Computed values

[r2SCAN meta-GGA] IrBaRbH6 [P4/nmm]: density = 4.96 g/cm³, energy above competing phases = -46 meV/atom, cohesive energy = 3.29 eV/atom
[r2SCAN+rVV10] K2Li2SrP2 [R-3m]: density = 2.32 g/cm³, cohesive energy = 2.76 eV/atom
[r2SCAN meta-GGA] CuAsF7 [Imma]: density = 3.58 g/cm³, energy above competing phases = -15 meV/atom, cohesive energy = 3.56 eV/atom
[r2SCAN+rVV10] Sn2BaSeI4 [I4/mcm]: density = 5.71 g/cm³, energy above competing phases = 66 meV/atom, cohesive energy = 3.24 eV/atom
[r2SCAN+U] m-lithium manganese dioxide: density = 4.22 g/cm³, energy above competing phases = 15 meV/atom; vs measured: LiMnO2 (orthorhombic, Pmmn): density = 4.2 g/cm³
[r2SCAN+D4] BSeBr [Cc]: density = 3.61 g/cm³, energy above competing phases = 57 meV/atom
[r2SCAN+rVV10] K2SbO6P [Pnma]: density = 3.62 g/cm³, energy above competing phases = -10 meV/atom, cohesive energy = 4.73 eV/atom; vs measured: density = 3.53 g/cm³ (orthorhombic, X-ray density from cell)
[r2SCAN meta-GGA] RbAsF6 [R-3]: density = 3.77 g/cm³, energy above competing phases = -259 meV/atom
[rev-vdW-DF2] Bi2Te3-type indium sesquitelluride [R-3m]: density = 6.61 g/cm³, energy above competing phases = 15 meV/atom, states at Fermi level = 0.24 per eV per atom; vs measured: In2Te3 (F-43m): density = 5.78 g/cm³ (300 K)
[r2SCAN meta-GGA] Cu3Na3P2 [R-3m]: density = 3.65 g/cm³, energy above competing phases = -17 meV/atom, cohesive energy = 3.12 eV/atom
[r2SCAN+D4] Hg2SbF7 [C2/m]: density = 6.19 g/cm³, energy above competing phases = 32 meV/atom
[r2SCAN+rVV10] HfCs2Se2S [Cmcm]: density = 4.93 g/cm³, energy above competing phases = 37 meV/atom, cohesive energy = 4.44 eV/atom
[r2SCAN+rVV10] Sr3SiI2 [C2/m], no spin: density = 3.99 g/cm³, cohesive energy = 3.52 eV/atom
[r2SCAN meta-GGA] PbIr2Li7 [Cmmm]: density = 6.65 g/cm³, energy above competing phases = 98 meV/atom, cohesive energy = 3.04 eV/atom, states at Fermi level = 0.29 per eV per atom
[r2SCAN+rVV10] Al2Nd2Sr3O9 [I4/mmm]: density = 5.98 g/cm³, energy above competing phases = 21 meV/atom
[DFT (PBEsol)] ZrGa2MgN4 [R3m]: density = 5.39 g/cm³
[r2SCAN meta-GGA] Pb2NaRbO3 [R32]: density = 6.27 g/cm³, energy above competing phases = 12 meV/atom, cohesive energy = 3.66 eV/atom
[r2SCAN meta-GGA] ferroelectric lithium metatantalate: density = 7.45 g/cm³, energy above competing phases = -38 meV/atom, cohesive energy = 6.56 eV/atom; vs measured: density = 7.45 g/cm³ (trigonal, single crystal, 298 K)
[r2SCAN meta-GGA] Bi2Mn2Ba [I4/mmm]: density = 7.36 g/cm³, energy above competing phases = -20 meV/atom, cohesive energy = 3.16 eV/atom
[r2SCAN meta-GGA] AlB2-type ytterbium diboride: density = 9.32 g/cm³, energy above competing phases = 16 meV/atom, cohesive energy = 5.30 eV/atom, states at Fermi level = 1.57 per eV per atom; vs measured: density = 9.47 g/cm³ (hexagonal, theoretical (X-ray) density)
[r2SCAN meta-GGA] Na5H5B6O14 [P-1]: density = 2.31 g/cm³, energy above competing phases = 54 meV/atom, cohesive energy = 5.21 eV/atom
[r2SCAN+rVV10] PbThTe [I4/mmm]: density = 10.34 g/cm³, cohesive energy = 5.03 eV/atom, states at Fermi level = 0.253 per eV per atom
[r2SCAN+D4] GaTeBr3Cl4 [P213]: density = 3.12 g/cm³, energy above competing phases = 2 meV/atom
[r2SCAN+rVV10] SmLiSe2 [P3m1]: density = 5.00 g/cm³, energy above competing phases = 30 meV/atom